Calculated properties

When vacancy-mediated rhenium diffusion in WSi$_{2}$ [#139] (substitutional on the W site, paired with V_W) is calculated with r2SCAN meta-GGA (remark: not checked against measurements; a structure wasn't relaxed in its final electronic state; an upper bound; activation energies built on it missed their lab check), the migration barrier within the (001) plane is 7.11 eV, the upper-bound activation energy for migration in three dimensions is 9.73 eV and the highest transition-state energy among the impurity hops, referenced to the ground-state impurity–vacancy complex is 6.72 eV.

When Mo$_\text{i}$ diffusion in rutile GeO$_{2}$ (path: the lowest for long-range travel along one line, charge +2) is calculated with HSE06 hybrid DFT (remark: not checked against measurements), the migration barrier E$_{m}$ is 1.89 eV.

When vacancy-mediated bismuth diffusion in ScAl [#221] (starting from an Bi_Sc–V_Sc pair, whose minimum-energy arrangement puts Bi on the Al sublattice) is calculated with PBEsol on r²SCAN geometries (remark: not checked against measurements; the whole cell distorts, so it may depend on the cell's size; an upper bound; activation energies built on it missed their lab check), the migration barrier in all three dimensions is 1.61 eV and the highest transition-state energy among the impurity hops, referenced to the ground-state impurity–vacancy complex is 1.53 eV.

We ran r2SCAN meta-GGA on vacancy-mediated gallium diffusion in RuSi [#221] (substitutional on the Ru site, paired with V_Ru) (remark: not checked against measurements; activation energies built on it missed their lab check) and found that its migration barrier in all three dimensions is 3.61 eV and its highest transition-state energy among the impurity hops, referenced to the ground-state impurity–vacancy complex is 3.61 eV.

When diffusion of the pair of substitutional Si and a vacancy on Al sites in bulk Al3Sc is calculated with r2SCAN meta-GGA (remark: this method missed its lab check), the migration activation energy is 1.17 eV.

We ran optB86b-vdW on r²SCAN geometries on Sn$_\text{i}$ diffusion in Ti$_{2}$AlN [#194] (remark: not checked against measurements) and found that its migration barrier within the (001) plane is 1.21 eV, its upper-bound activation energy for migration in three dimensions is 12.45 eV and its solution energy at the highest saddle point, relative to bulk Sn is 3.38 eV.

When Sb$_\text{i}$ diffusion in zinc-blende BAs (path: the lowest for long-range travel, charge +1) is calculated with HSE06 hybrid DFT (remark: not checked against measurements), the migration barrier E$_{m}$ is 3.19 eV, the activation volume for migration (positive when the barrier increases with pressure) is -2.9 Å3, the lowest slope of migration energy vs. tensile biaxial strain in the (001) plane among hop orientations is -30 meV/%, the rate of change of the diffusion barrier with equibiaxial tensile strain in the (001) plane, highest value over orientations is 140 meV/%, the min. dE_m/dε over orientations (uniaxial stress ∥ [110], tensile ε > 0) is -112 meV/% and the max. dE_m/dε over orientations (uniaxial stress ∥ [110], tensile ε > 0) is 135 meV/%.

When vacancy-mediated silver diffusion in Ni$_{2}$Al$_{3}$ [#164] (substitutional on the Ni site, paired with V_Ni) is calculated with optB86b-vdW on r²SCAN geometries (remark: not checked against measurements; the whole cell distorts, so it may depend on the cell's size; an upper bound; activation energies built on it missed their lab check), the diffusion barrier along [001] is 2.63 eV, the upper-bound activation energy for migration in three dimensions is 2.75 eV and the highest transition-state energy among the impurity hops, referenced to the ground-state impurity–vacancy complex is 2.08 eV.